Relaxed structures from a DFT study of P on Se's site in MgZnSe2 (P-4m2)

They can include metastable forms and reference structures, such as a clean host or a free molecule. Learned potentials proposed many of the starting structures, and made any amorphous part.

A periodic cell (Mg24PSe47Zn24, atomic moments summing to 0.5 μB), relaxed in r2SCAN+rVV10:
96
Lattice="0 8.1612 11.6317 8.1612 -12.2419 0 8.1612 12.2419 0" pbc="T T T"
Mg 4.08 -4.079 0.004
Mg 8.16 -4.141 0.019
Mg 12.242 -4.08 0.003
Mg 4.081 0.019 0.02
Mg 8.157 -0.01 0.015
Mg 12.235 0.017 0.016
Mg 4.085 4.066 0.018
Mg 8.161 4.094 0.012
Mg 12.236 4.065 0.014
Mg 8.159 8.226 0.015
Se 8.161 -6.236 1.521
Se 8.162 -2.076 1.529
Se 4.077 -2.038 1.528
Se 12.245 -2.038 1.526
Se 8.16 2.043 1.532
Se 12.255 2.042 1.549
Se 4.078 6.12 1.527
Se 12.245 6.12 1.525
Se 8.161 6.16 1.524
Se 8.161 10.318 1.522
Se 4.07 2.043 1.553
P 8.161 -10.202 1.654
Zn 6.12 -6.145 2.914
Zn 10.203 -6.144 2.914
Zn 6.118 -2.04 2.91
Zn 10.205 -2.04 2.91
Zn 1.965 2.048 2.885
Zn 6.116 2.039 2.911
Zn 10.208 2.039 2.906
Zn 14.358 2.039 2.886
Zn 6.12 6.121 2.908
Zn 10.204 6.121 2.906
Zn 6.12 10.227 2.915
Zn 10.202 10.23 2.917
Se 6.124 -4.09 4.279
Se 10.197 -4.09 4.279
Se 2.044 0.011 4.306
Se 6.125 -0.002 4.296
Se 10.199 0 4.293
Se 14.277 0.005 4.311
Se 2.049 4.079 4.31
Se 6.126 4.083 4.293
Se 10.196 4.081 4.29
Se 14.274 4.074 4.307
Se 6.128 8.17 4.278
Se 10.192 8.17 4.276
Mg 8.16 -4.086 5.812
Mg 4.082 0.013 5.819
Mg 8.163 0.001 5.818
Mg 12.238 0.01 5.821
Mg -0.001 4.08 5.816
Mg 4.087 4.082 5.822
Mg 8.162 4.086 5.82
Mg 12.232 4.076 5.82
Mg 4.083 8.157 5.805
Mg 8.16 8.167 5.819
Mg 12.236 8.155 5.804
Mg 8.162 12.243 5.821
Se 8.161 -6.12 7.347
Se 8.161 -2.044 7.34
Se 8.162 2.041 7.346
Se 12.233 6.118 7.346
Se 4.095 10.199 7.329
Se 12.226 10.201 7.325
Se 4.08 2.047 7.356
Se 12.243 2.045 7.358
Se 4.088 6.124 7.35
Se 8.16 6.125 7.35
Se 8.161 10.202 7.351
Se 8.162 14.285 7.35
Zn 6.104 -2.042 8.696
Zn 10.217 -2.042 8.698
Zn 6.123 2.04 8.726
Zn 10.201 2.042 8.728
Zn 2.041 6.119 8.723
Zn 6.125 6.123 8.741
Zn 10.196 6.122 8.739
Zn 14.279 6.12 8.719
Zn 6.123 10.201 8.732
Zn 10.2 10.201 8.73
Zn 6.127 14.281 8.737
Zn 10.197 14.283 8.736
Se 6.106 -0.016 10.095
Se 10.219 -0.013 10.093
Se 2.037 4.088 10.114
Se 6.126 4.073 10.114
Se 10.197 4.075 10.116
Se 14.284 4.089 10.111
Se 2.056 8.173 10.094
Se 6.119 8.165 10.119
Se 10.196 8.163 10.117
Se 14.262 8.172 10.093
Se 6.121 12.24 10.116
Se 10.201 12.24 10.114
Mg 8.155 -3.965 11.566
Mg 8.162 -0.113 11.567

A periodic cell (Mg24PSe47Zn24, charge +2, atomic moments summing to 0.5 μB), relaxed in r2SCAN+rVV10 with forces of up to 0.13 eV/Å left:
96
Lattice="0 8.1612 11.6317 8.1612 -12.2419 0 8.1612 12.2419 0" pbc="T T T"
Mg 4.045 -4.094 0.016
Mg 12.264 -4.098 0.015
Mg 8.224 -4.042 0.031
Mg 12.154 -0.078 0.015
Mg 8.148 -0.005 0.015
Mg 8.204 4.095 0.015
Mg 8.163 8.19 0.039
Mg 12.098 4.007 0.194
P 7.268 -10.089 0.84
Se 4.113 -2.059 1.533
Se 4.085 2.02 1.472
Se 8.081 2.042 1.523
Se 4.119 6.103 1.54
Se 8.184 6.134 1.541
Se 12.247 6.123 1.547
Se 8.196 10.282 1.528
Se 8.188 -6.08 1.585
Se 12.236 -2.082 1.559
Se 8.175 -2.029 1.558
Se 11.939 1.92 1.576
Zn 14.055 2.1 2.77
Zn 6.1 -6.116 2.942
Zn 10.268 -6.078 2.912
Zn 6.139 -2.058 2.929
Zn 10.207 -2.057 2.941
Zn 6.106 2.038 2.926
Zn 6.158 6.123 2.934
Zn 10.202 6.129 2.938
Zn 6.133 10.225 2.896
Zn 10.237 10.173 2.883
Zn 9.998 1.979 3.022
Zn 2.524 2.009 3.247
Se 14.309 0.082 4.188
Se 14.264 4.053 4.238
Se 6.136 -4.085 4.312
Se 10.225 -4.096 4.327
Se 2.058 -0.043 4.34
Se 6.095 -0.007 4.298
Se 1.998 4.082 4.278
Se 6.091 4.068 4.307
Se 10.172 4.071 4.296
Se 6.16 8.181 4.271
Se 10.23 8.175 4.306
Se 10.146 -0.054 4.37
Mg 8.176 -4.115 5.83
Mg 12.278 0.01 5.753
Mg 16.269 4.03 5.811
Mg 4.051 4.101 5.824
Mg 8.153 4.073 5.807
Mg 12.23 4.067 5.777
Mg 4.133 8.148 5.803
Mg 8.179 8.147 5.815
Mg 12.262 8.165 5.848
Mg 8.118 12.245 5.806
Mg 4.122 -0.064 5.881
Mg 8.098 -0.052 5.855
Se 8.149 -6.172 7.326
Se 12.304 2.034 7.301
Se 4.091 6.116 7.348
Se 8.144 6.099 7.337
Se 12.222 6.086 7.319
Se 4.144 10.21 7.284
Se 8.19 10.201 7.318
Se 8.187 14.259 7.342
Se 8.161 -2.083 7.393
Se 4.068 2.024 7.365
Se 8.201 2.013 7.372
Se 12.298 10.182 7.446
Zn 6.149 2.55 8.439
Zn 10.278 -2.082 8.646
Zn 6.176 -2.382 8.748
Zn 10.313 2.095 8.7
Zn 14.256 5.929 8.673
Zn 2.033 6.088 8.692
Zn 10.187 6.104 8.701
Zn 6.128 6.179 8.728
Zn 6.152 10.195 8.695
Zn 10.187 10.176 8.746
Zn 6.152 14.226 8.726
Zn 10.172 14.295 8.775
Se 10.371 -0.009 10.004
Se 2.095 8.15 10.048
Se 2.028 4.09 10.121
Se 10.228 4.079 10.111
Se 14.215 7.892 10.132
Se 10.16 8.129 10.09
Se 6.128 8.182 10.105
Se 6.192 12.204 10.097
Se 10.252 12.235 10.107
Se 6.139 16.225 10.131
Se 6.139 4.145 10.177
Se 6.264 -0.74 10.776
Mg 0.037 8.099 11.47
Mg 8.5 0.266 11.565
Mg 4.095 8.102 11.613
Mg 4.182 12.262 11.623

A periodic cell (Mg24PSe47Zn24, charge +1), relaxed in r2SCAN+rVV10:
96
Lattice="0 8.1612 11.6317 8.1612 -12.2419 0 8.1612 12.2419 0" pbc="T T T"
Mg 4.066 -4.084 0.048
Mg 12.246 -4.081 0.042
Mg 8.157 0.03 0.047
Mg 12.23 0.046 0.048
Mg 4.103 4.055 0.025
Mg 8.157 4.096 0.013
Mg 12.22 4.052 0.019
Mg 8.155 8.268 0.035
Mg 4.082 0.046 0.051
Se 8.158 -2.078 1.539
Se 4.063 -2.026 1.537
Se 12.254 -2.025 1.533
Se 4.074 6.098 1.536
Se 12.244 6.091 1.537
Se 8.156 6.173 1.506
Se 8.157 10.391 1.51
Se 4.048 2.068 1.592
Se 8.16 2.065 1.566
Se 12.271 2.064 1.592
Se 8.156 -7.104 1.738
P 8.157 -9.539 1.773
Zn 6.089 -2.063 2.913
Zn 10.229 -2.061 2.907
Zn 6.106 2.046 2.93
Zn 10.212 2.046 2.931
Zn 6.137 6.133 2.912
Zn 10.179 6.129 2.908
Zn 6.129 10.258 2.925
Zn 10.182 10.259 2.924
Zn 6.023 -6.316 3.01
Zn 10.295 -6.311 3.007
Zn 1.973 2.182 2.961
Zn 14.342 2.176 2.96
Se 6.156 -4.163 4.218
Se 10.159 -4.163 4.215
Se 6.114 -0.02 4.288
Se 10.202 -0.019 4.283
Se 2 0.074 4.26
Se 14.316 0.07 4.264
Se 6.127 4.101 4.303
Se 10.189 4.102 4.304
Se 6.13 8.186 4.266
Se 10.178 8.185 4.262
Se 2.115 4.066 4.532
Se 14.202 4.059 4.535
Mg 12.249 8.133 5.744
Mg 8.158 -4.106 5.802
Mg 4.046 0.025 5.78
Mg 8.16 -0.01 5.799
Mg 12.266 0.029 5.778
Mg 8.158 4.106 5.819
Mg 4.06 8.134 5.753
Mg 8.155 8.165 5.821
Mg 8.159 12.267 5.833
Mg 4.185 4.114 5.943
Mg 12.129 4.122 5.944
Mg 8.158 16.353 5.951
Se 8.164 -2.056 7.312
Se 8.16 2.042 7.32
Se 4.119 10.188 7.257
Se 8.158 10.207 7.335
Se 12.196 10.183 7.257
Se 8.161 -6.065 7.427
Se 4.055 2.027 7.356
Se 12.264 2.033 7.354
Se 8.162 6.131 7.372
Se 4.074 6.182 7.406
Se 12.243 6.191 7.406
Se 8.161 14.276 7.402
Zn 6.064 -2.068 8.606
Zn 10.26 -2.065 8.625
Zn 6.11 2.025 8.659
Zn 10.212 2.035 8.657
Zn 6.119 10.205 8.71
Zn 10.196 10.202 8.713
Zn 2.037 6.156 8.8
Zn 6.12 6.162 8.751
Zn 10.2 6.176 8.756
Zn 14.282 6.162 8.795
Zn 6.125 14.295 8.769
Zn 10.194 14.29 8.771
Se 5.995 -0.029 9.982
Se 10.33 -0.016 9.987
Se 6.071 4.049 10.09
Se 2.039 4.101 10.15
Se 10.243 4.055 10.092
Se 14.276 4.106 10.145
Se 2.043 8.246 10.149
Se 6.12 8.188 10.147
Se 10.195 8.192 10.147
Se 14.27 8.247 10.147
Se 6.121 12.231 10.114
Se 10.196 12.229 10.117
Mg 8.161 -0.238 11.134
Mg 8.156 4.307 11.413
Mg 8.155 -3.875 11.626

A periodic cell (Mg12PSe23Zn12, charge +1), relaxed in r2SCAN+rVV10:
48
Lattice="-4.0806 -8.1612 -5.8158 4.0806 -8.1612 5.8158 -8.1612 4.0806 5.8158" pbc="T T T"
Zn -6.26 -6.055 -3.103
Se -6.147 -8.049 -1.569
Se -6.126 -4.074 -1.593
Se -2.025 -8.107 -1.474
Se -2.046 -4.08 -1.516
Se -1.818 -12.969 -0.863
Mg -8.136 -4.118 -0.081
Mg -4.159 -8.113 0.002
Mg -4.131 -4.066 -0.025
Mg -0.002 -4.03 0.075
P -0.685 -14.098 0.937
Se -4.101 -10.184 1.479
Se -0.071 -10.106 1.497
Se -8.082 -6.127 1.521
Se -4.019 -6.078 1.511
Se -8.08 -2.058 1.454
Se -4.031 -2.046 1.525
Se 0.076 -6.046 1.615
Se 0.008 -1.954 1.571
Zn -10.13 -5.62 2.571
Zn -6.122 -10.235 2.886
Zn -2.1 -10.189 2.893
Zn -6.016 -6.057 2.922
Zn -2.002 -6.083 2.927
Zn -6.042 -2.024 2.895
Zn 2.097 -6.357 3.001
Zn -2.051 -1.973 2.982
Zn -9.714 -1.999 3.16
Se -5.979 -8.144 4.197
Se -1.991 -8.149 4.244
Se -6.16 -12.233 4.319
Se 1.966 -8.414 4.257
Se -6.086 -4.044 4.295
Se -1.974 -4.039 4.301
Se -6.18 -0.029 4.33
Mg 3.975 -8.125 5.735
Mg -0.01 -8.153 5.834
Mg -3.986 -8.138 5.766
Mg -4.031 -4.067 5.821
Mg -4.102 -0.024 5.796
Mg -7.759 -8.001 5.913
Mg -0.036 -4.165 5.949
Mg -8.077 -3.977 5.867
Se -4.152 -6.139 7.305
Se -0.274 -6.188 7.416
Se -4.094 -2.042 7.369
Zn -6.191 -6.215 8.606
Zn -2.223 -6.136 8.816

A periodic cell (Mg24PSe47Zn24, charge +1), relaxed in r2SCAN+rVV10:
96
Lattice="0 8.1612 11.6317 8.1612 -12.2419 0 8.1612 12.2419 0" pbc="T T T"
P 0.925 2.042 1.212
Se 3.313 2.045 1.252
Se 8.167 -6.136 1.512
Se 8.167 -2.052 1.513
Se 12.225 -2.063 1.521
Se 4.048 -2.006 1.508
Se 8.158 2.048 1.465
Se 12.204 2.044 1.471
Se 4.041 6.081 1.503
Se 8.157 6.133 1.496
Se 12.213 6.14 1.494
Se 8.171 10.211 1.518
Zn 6.1 -6.078 2.826
Zn 6.111 -2.072 2.837
Zn 6.104 6.154 2.825
Zn 10.182 -6.135 2.911
Zn 10.194 -2.047 2.914
Zn 10.18 2.053 2.892
Zn 10.185 6.136 2.889
Zn 6.117 10.156 2.854
Zn 10.188 10.197 2.911
Zn 6.517 2.037 3.186
Zn 13.815 2.03 3.218
Zn 1.663 2.034 3.355
Se 6.099 -4.08 4.254
Se 10.194 -4.089 4.282
Se 6.084 -0.03 4.27
Se 10.191 0.018 4.269
Se 6.082 4.11 4.251
Se 10.18 4.091 4.263
Se 14.292 4.114 4.254
Se 6.124 8.146 4.262
Se 10.199 8.156 4.287
Se 6.147 12.205 4.279
Se 2.023 4.143 4.432
Se 10.193 12.16 4.427
Mg 8.139 -4.093 5.782
Mg 8.152 -0.008 5.806
Mg 12.231 -0.014 5.806
Mg 8.136 4.138 5.794
Mg 12.227 4.154 5.793
Mg 4.083 8.138 5.789
Mg 8.154 8.158 5.804
Mg 12.239 8.177 5.812
Mg 4.096 -0.011 5.892
Mg 4.103 4.024 5.867
Mg 16.27 4.065 5.881
Mg 8.137 12.203 5.906
Se 12.273 2.081 7.249
Se 8.097 -6.12 7.32
Se 8.131 -2.05 7.295
Se 8.113 2.074 7.263
Se 4.129 6.096 7.299
Se 8.148 6.139 7.346
Se 4.105 10.184 7.296
Se 4.1 2.014 7.398
Se 12.247 6.153 7.354
Se 8.141 10.158 7.38
Se 12.264 10.183 7.38
Se 8.14 14.262 7.375
Zn 10.196 -2.05 8.634
Zn 10.194 2.123 8.566
Zn 2.04 6.038 8.588
Zn 6.114 6.119 8.74
Zn 10.195 6.132 8.714
Zn 6.097 10.187 8.736
Zn 10.204 10.188 8.726
Zn 6.081 14.289 8.729
Zn 10.194 14.263 8.741
Zn 6.148 -2.044 8.755
Zn 6.158 2.026 8.761
Zn 14.274 6.147 8.765
Se 10.191 0.08 9.869
Se 2.033 8.081 9.889
Se 2.028 4.077 10.075
Se 6.119 4.079 10.117
Se 10.195 4.079 10.06
Se 14.259 4.08 10.11
Se 6.075 8.16 10.134
Se 10.203 8.158 10.116
Se 6.07 12.234 10.11
Se 10.198 12.223 10.113
Se 6.195 -0.015 10.151
Se 14.345 8.182 10.167
Mg 3.945 8.124 11.523
Mg 3.943 12.28 11.506
Mg 8.33 0.003 11.591
Mg 4.059 4.11 11.611
Mg 8.174 4.064 11.614
Mg 12.209 4.057 11.619
Mg 8.142 8.124 11.604
Mg 12.26 8.116 11.61
Mg 0.163 8.158 11.599
Mg 8.13 12.28 11.59
Mg 12.266 12.28 11.592
Mg 8.155 16.345 11.608

A periodic cell (Mg12PSe23Zn12, charge +3), relaxed in r2SCAN+rVV10 with forces of up to 0.13 eV/Å left:
48
Lattice="-4.0806 -8.1612 -5.8158 4.0806 -8.1612 5.8158 -8.1612 4.0806 5.8158" pbc="T T T"
Zn -6.161 -6.635 -2.791
Se -2.64 -4.391 -2.214
Se -2.065 -8.204 -1.573
Se -2.116 -12.267 -1.482
Se -6.151 -8.406 -1.328
Mg -8.107 -4.28 -0.094
Mg -4.084 -12.193 0.12
Mg -0.203 -11.975 0.135
Mg -4.052 -8.12 0.059
Mg -4.059 -4.095 0.074
Se -7.892 -2.155 1.312
Se -0.121 -9.841 1.448
Se -8.141 -6.215 1.511
Se -3.961 -2.04 1.517
Se -4.136 -10.12 1.594
Se -4.127 -6.105 1.571
Se -0.095 -6.063 1.588
Se 0.003 -1.879 1.62
P -0.609 -13.078 2.616
Zn -2.107 -9.754 2.845
Zn -6.203 -10.094 2.922
Zn -10.124 -6.194 2.923
Zn -9.598 -2.328 2.893
Zn -5.968 -2.131 2.889
Zn -6.16 -6.197 2.983
Zn 1.971 -6.143 2.955
Zn -2.119 -6.011 2.982
Zn -2.041 -2.173 2.987
Se -1.889 -11.897 4.135
Se -6.038 -12.212 4.234
Se -6.206 -0.051 4.248
Se 1.928 -8.207 4.304
Se -6.081 -4.107 4.274
Se -2.095 -7.969 4.413
Se -2.042 -4.089 4.426
Se -6.289 -8.184 4.458
Mg -8.135 -3.842 5.692
Mg -4.171 -8.132 5.832
Mg -0.048 -8.12 5.893
Mg -4.112 -4.128 5.894
Mg -4.188 -0.127 5.856
Mg -7.773 0.084 6.185
Se -4.107 -6.171 7.436
Se -4.173 -2.1 7.423
Se 0.09 -6.113 7.46
Zn -6.26 -5.993 8.523
Zn -2.022 -6.135 8.737
Mg -4.066 -4.477 11.249

A periodic cell (Mg12PSe23Zn12, charge +2, atomic moments summing to 0.5 μB), relaxed in r2SCAN+rVV10:
48
Lattice="-4.0806 -8.1612 -5.8158 4.0806 -8.1612 5.8158 -8.1612 4.0806 5.8158" pbc="T T T"
Zn -6.183 -5.959 -2.92
Se -2.113 -12.29 -1.685
Se -2.107 -8.1 -1.687
Se -6.045 -8.07 -1.647
Se -6.206 -4.065 -1.344
Se -1.897 -4.058 -1.303
Mg -8.067 -8.131 -0.102
Mg -4.064 -8.137 -0.057
Mg -4.062 -4.041 0.049
Mg -8.265 -4.062 0.125
Se -3.997 -10.22 1.407
Se -8.134 -6.16 1.512
Se 0.016 -6.224 1.523
Se -4.041 -6.128 1.475
Se -4.077 -1.996 1.526
Se 0.009 -1.961 1.537
Se -8.151 -1.985 1.567
Se 0.035 -11.085 1.792
P -0.002 -13.379 1.959
Zn -6.034 -10.199 2.759
Zn -10.158 -6.109 2.833
Zn -6.071 -6.113 2.812
Zn -2.055 -6.125 2.88
Zn -6.083 -2.005 2.913
Zn -2.063 -2.006 2.895
Zn -10.168 -1.835 2.913
Zn -2.182 -10.308 3.003
Se 1.977 -8.218 4.131
Se -6.066 -12.193 4.218
Se -5.95 -8.183 4.16
Se -1.971 -8.203 4.201
Se -6.051 -4.111 4.232
Se -2.027 -4.076 4.22
Se -6.085 0.025 4.295
Mg -8.119 -8.234 5.304
Mg -8.178 -3.723 5.424
Mg -0.006 -4.111 5.742
Mg -3.978 -8.181 5.779
Mg 0.018 -8.166 5.789
Mg -4.03 -4.092 5.783
Mg -7.994 -0.011 5.969
Se -4.003 -2.022 7.245
Se -4.023 -6.138 7.301
Se 0.018 -6.11 7.29
Zn -6.035 -2.093 8.575
Zn -1.988 -6.132 8.695
Zn -5.944 -6.292 8.761
Mg -4.097 -4.485 11.238

A periodic cell (Mg12PSe23Zn12, charge +2, atomic moments summing to 0.5 μB), relaxed in r2SCAN+rVV10 with forces of up to 0.13 eV/Å left:
48
Lattice="-4.0806 -8.1612 -5.8158 4.0806 -8.1612 5.8158 -8.1612 4.0806 5.8158" pbc="T T T"
P -3.779 -6.796 -3.462
Zn -2.153 -10.266 -3.052
Zn -6.066 -6.341 -2.73
Se -2.543 -7.978 -1.897
Se -6.059 -4.16 -1.58
Se -2.076 -3.949 -1.605
Se -2.099 -12.189 -1.534
Se -6.319 -8.322 -1.373
Mg -8.101 -4.109 -0.049
Mg -4.082 -4.097 -0.005
Mg -4.279 -8.188 0.081
Se -7.958 -2.001 1.393
Se -4.056 -10.228 1.543
Se 0.005 -10.147 1.527
Se -4.073 -6.123 1.523
Se -0.033 -6.019 1.538
Se -4.054 -2.076 1.521
Se -0.135 -2.067 1.505
Se -8.201 -6.072 1.578
Zn -9.905 -1.61 2.619
Zn -6.121 -10.233 2.876
Zn -2.049 -10.237 2.932
Zn -6.102 -6.125 2.885
Zn -2.062 -6.138 2.934
Zn 2.037 -6.095 2.905
Zn -6.035 -2.008 2.924
Zn -2.117 -2.121 2.988
Se -6.073 -12.236 4.289
Se -6.034 -8.182 4.259
Se -1.951 -8.186 4.257
Se 2.079 -8.074 4.336
Se -6.172 -4.073 4.263
Se -2.043 -4.142 4.339
Se -6.161 0.023 4.27
Mg -8.124 -7.731 5.488
Mg -8.208 0.021 5.728
Mg -3.972 -8.072 5.762
Mg -4.11 -4.048 5.801
Mg -8.087 4.011 5.779
Mg 0.032 -8.177 5.853
Mg -0.018 -4.124 5.881
Mg -8.029 -3.965 5.931
Mg -4.25 0.011 5.929
Se -4.018 -6.077 7.33
Se 0.139 -6.162 7.396
Se -4.107 -2.049 7.38
Zn -1.957 -6.111 8.702
Zn -6.032 -5.968 8.694

A periodic cell (Mg12PSe23Zn12, charge +3), relaxed in HSE06:
48
Lattice="-4.0806 -8.1612 -5.8158 4.0806 -8.1612 5.8158 -8.1612 4.0806 5.8158" pbc="T T T"
Zn -5.994 -5.815 -2.623
Se -6.067 -7.995 -1.548
Se -1.993 -4.083 -1.504
Se -1.994 -8.181 -1.383
Se -6.104 -3.849 -1.376
Se -1.937 -12.993 -0.928
Mg -8.115 -8.134 -0.005
Mg -4.119 -8.159 0.065
Mg -8.174 -4.117 0.052
Mg -4.01 -4.063 0.066
P -1.765 -14.388 0.898
Se -4.1 -10.251 1.503
Se -0.001 -10.251 1.502
Se -4.021 -6.105 1.511
Se -8.073 -2.051 1.515
Se -3.996 -2.023 1.54
Se 0.016 -1.95 1.545
Se -8.067 -6.147 1.584
Se 0.056 -6.037 1.553
Zn -10.137 -5.581 2.57
Zn -2.073 -10.137 2.845
Zn -6.12 -10.215 2.891
Zn -5.973 -6.032 2.949
Zn -2.003 -6.042 2.894
Zn -6.017 -2.03 2.888
Zn -2.014 -1.913 2.952
Zn -9.596 -2.062 3.325
Se 1.971 -8.464 4.052
Se -5.939 -8.154 4.224
Se -2.04 -8.122 4.182
Se -6.095 -4.029 4.326
Se -2.011 -3.993 4.253
Se -6.073 0.009 4.313
Se -6.222 -12.131 4.462
Mg -7.986 -7.728 5.462
Mg -0.01 -8.377 5.606
Mg 3.774 -8.209 5.724
Mg -3.953 -8.182 5.803
Mg -4.03 -4.014 5.786
Mg -0.158 -4.142 5.904
Mg -8.049 -4.041 5.935
Mg -8.088 0.06 5.857
Se 0.055 -6.369 7.2
Se -3.931 -6.111 7.243
Se -4.052 -2.006 7.337
Zn -6.019 -6.341 8.49
Zn -6.073 -2.321 8.643
Zn -2.364 -6.044 9.069

A periodic cell (Mg12PSe23Zn12, charge +2, net moment 1 μB), relaxed in HSE06:
48
Lattice="-4.0806 -8.1612 -5.8158 4.0806 -8.1612 5.8158 -8.1612 4.0806 5.8158" pbc="T T T"
Zn -6.347 -5.968 -3.014
Se -6.122 -8.005 -1.594
Se -6.107 -4.038 -1.555
Se -2.022 -4.099 -1.467
Se -1.996 -8.158 -1.415
Se -1.921 -12.992 -0.878
Mg -4.155 -8.09 -0.007
Mg -8.111 -4.137 -0.035
Mg -4.103 -4.079 0.008
Mg 0.03 -4.022 0.091
P -0.937 -14.153 0.811
Se -4.081 -10.152 1.47
Se -8.074 -6.158 1.531
Se -4.024 -6.088 1.52
Se -8.077 -2.072 1.471
Se -4.039 -2.048 1.526
Se 0.007 -1.912 1.539
Se -0.036 -10.181 1.557
Se 0.067 -6.052 1.609
Zn -10.127 -5.605 2.563
Zn -6.097 -10.238 2.864
Zn -2.11 -10.157 2.916
Zn -6.01 -6.059 2.931
Zn -2.012 -6.077 2.936
Zn -6.041 -2.042 2.916
Zn -2.053 -1.934 2.958
Zn -9.611 -2.039 3.272
Se -5.965 -8.169 4.208
Se -6.078 -12.238 4.291
Se 1.973 -8.373 4.283
Se -2.019 -8.133 4.267
Se -6.102 -4.06 4.323
Se -1.988 -4.008 4.274
Se -6.163 -0.038 4.342
Mg -7.878 -7.855 5.688
Mg -0.039 -8.187 5.828
Mg -4 -8.142 5.818
Mg -4.032 -4.071 5.801
Mg -4.075 -0.013 5.768
Mg -8.062 -4.023 5.924
Mg -0.142 -4.119 5.979
Se -4.132 -6.119 7.313
Se -4.057 -2.035 7.333
Se -0.268 -6.191 7.371
Zn -6.13 -6.241 8.666
Zn -6.041 -2.326 8.699
Zn -2.207 -6.167 8.816
Mg -4.089 -4.09 11.452

A periodic cell (Mg12PSe23Zn12, charge +1), relaxed in HSE06:
48
Lattice="-4.0806 -8.1612 -5.8158 4.0806 -8.1612 5.8158 -8.1612 4.0806 5.8158" pbc="T T T"
Se -4.106 -9.164 -4.056
P -4.086 -6.778 -4.083
Zn -2.083 -6.254 -2.936
Zn -6.061 -6.212 -2.867
Zn -1.994 -9.979 -2.745
Se -2.081 -12.201 -1.589
Se -2.148 -4.115 -1.624
Se -6.101 -4.123 -1.533
Se -6.239 -8.085 -1.29
Se -1.953 -8.07 -1.276
Mg -8.123 -4.083 0.012
Mg -4.1 -4.087 0.028
Mg 0.106 -8.269 0.15
Mg -4.1 -8.12 0.079
Mg -8.288 -8.131 0.157
Se -0.009 -10.441 1.48
Se -4.03 -10.208 1.496
Se -0.037 -6.099 1.518
Se -8.159 -2.054 1.545
Se -4.055 -2.022 1.515
Se -8.22 -6.062 1.605
Se -4.142 -6.087 1.587
Zn -6.054 -10.194 2.843
Zn -2.024 -10.241 2.919
Zn -2.091 -6.081 2.92
Zn -6.095 -2.066 2.891
Zn -6.172 -6.123 2.986
Zn -2.135 -1.816 3.022
Se 1.912 -8.192 4.106
Se -5.98 -12.266 4.169
Se -1.973 -3.98 4.216
Se -6.138 -8.225 4.318
Se -2.036 -8.164 4.253
Se -6.111 -4.067 4.341
Se -6.087 0.022 4.256
Mg -8.215 -0.427 5.423
Mg -8.215 -8.374 5.733
Mg -4.062 -8.211 5.796
Mg -0.008 -8.166 5.787
Mg -4.009 -4.059 5.758
Mg 0.007 -4.086 5.811
Se -4.035 -6.129 7.255
Se 0.082 -6.142 7.299
Se -4.07 -2.074 7.353
Zn -6.087 -6.185 8.592
Zn -1.984 -6.14 8.607
Zn -6.14 -1.995 8.654
Mg -4.086 -3.907 11.104

A periodic cell (Mg12PSe23Zn12, net moment 1 μB), relaxed in HSE06:
48
Lattice="-4.0806 -8.1612 -5.8158 4.0806 -8.1612 5.8158 -8.1612 4.0806 5.8158" pbc="T T T"
Zn -2.044 -10.176 -2.911
Zn -6.061 -6.118 -2.928
Zn -2.101 -6.115 -2.927
Se -2.066 -12.249 -1.556
Se -6.129 -8.161 -1.515
Se -2.028 -8.162 -1.508
Se -6.133 -4.08 -1.51
Se -2.033 -4.073 -1.506
Mg -4.081 -8.164 -0.01
Mg 0.007 -8.208 0.009
Mg -8.166 -4.072 0.013
Mg -4.085 -4.073 -0.004
Mg 0.002 -4.035 0.012
Se 0.003 -10.317 1.496
Se -4.064 -10.207 1.503
Se -8.166 -6.12 1.525
Se -4.084 -6.122 1.512
Se -0.012 -6.122 1.49
Se -8.169 -2.039 1.537
Se -4.089 -2.038 1.526
Se -0.003 -1.927 1.501
P -0.001 -14.287 1.645
Zn -6.102 -10.204 2.878
Zn -2.034 -10.221 2.907
Zn -6.119 -6.116 2.901
Zn -2.043 -6.124 2.895
Zn -6.131 -2.042 2.914
Zn -2.043 -2.024 2.905
Se -6.106 -12.232 4.274
Se -6.097 -8.174 4.274
Se -2.036 -8.169 4.278
Se 2.009 -8.16 4.259
Se -6.118 -4.088 4.301
Se -2.034 -4.079 4.275
Se -6.127 0.004 4.302
Mg -8.172 -12.136 5.725
Mg -8.164 -8.269 5.724
Mg -4.067 -8.176 5.817
Mg -0.009 -8.158 5.821
Mg -4.069 -4.082 5.806
Mg -0.005 -4.096 5.815
Mg -4.085 0.005 5.816
Se -4.075 -6.123 7.328
Se 0.006 -6.124 7.344
Se -4.079 -2.042 7.328
Zn -6.117 -6.146 8.713
Zn -2.034 -6.128 8.717
Zn -6.138 -2.043 8.688

A periodic cell (Mg12PSe23Zn12, charge -1), relaxed in HSE06:
48
Lattice="-4.0806 -8.1612 -5.8158 4.0806 -8.1612 5.8158 -8.1612 4.0806 5.8158" pbc="T T T"
Zn -5.953 -6.124 -3.027
Zn -2.212 -6.123 -3.03
Zn -2.056 -10.184 -2.9
Se -2.034 -12.23 -1.525
Se -6.131 -8.151 -1.519
Se -2.033 -8.144 -1.524
Se -6.134 -4.094 -1.525
Se -2.036 -4.096 -1.531
Mg -0.001 -12.309 0.049
Mg -8.156 -8.158 -0.002
Mg -4.08 -8.173 -0.025
Mg -0.007 -8.162 -0.011
Mg -8.166 -4.058 -0.008
Mg -4.083 -4.068 -0.033
Mg -0.014 -4.071 -0.007
Mg -0.005 -16.244 0.053
P -0.003 -14.281 1.467
Se -4.075 -10.205 1.514
Se -0.003 -10.193 1.505
Se -8.167 -6.111 1.512
Se -4.078 -6.118 1.497
Se 0 -6.122 1.511
Se -8.178 -2.041 1.537
Se -4.074 -2.043 1.518
Se -0.003 -2.05 1.505
Zn -6.112 -10.21 2.918
Zn -2.025 -10.22 2.913
Zn 2.022 -10.216 2.913
Zn -6.118 -6.122 2.894
Zn -2.043 -6.123 2.902
Zn 2.037 -6.122 2.925
Zn -6.128 -2.038 2.887
Zn -2.026 -2.025 2.918
Se -6.135 -12.257 4.293
Se -6.127 -8.153 4.284
Se -2.041 -8.162 4.297
Se 2.044 -8.172 4.292
Se -6.114 -4.079 4.293
Se -2.036 -4.083 4.3
Se -6.122 -0.004 4.297
Mg -4.091 -8.186 5.814
Mg 0.009 -8.151 5.818
Mg -4.077 -4.087 5.819
Mg 0.015 -4.104 5.823
Se -4.087 -6.134 7.328
Se 0.017 -6.13 7.35
Se -4.082 -2.041 7.335
Zn -2.028 -6.125 8.709
